Simulation summary

Within r2SCAN, Co7Ga (Fm-3m) is found to have a maximum atomic magnetic moment μ_max of 1.95 Bohr magnetons, a volume magnetization μ0M of 1.56 T, an abs((N_↑ − N_↓)/(N_↑ + N_↓)) at EF of 69 % and a min(E_non-FM) − EFM of 123 meV per magnetic atom.
Nb7VN12 (Pm) was studied in r2SCAN, where its maximum atomic magnetic moment μ_max equals 0.82 Bohr magnetons, its volume magnetization μ0M equals 0.00 T, its abs((N_↑ − N_↓)/(N_↑ + N_↓)) at EF equals 0.00 % and its min(E_non-FM) − EFM equals -46 meV per magnetic atom.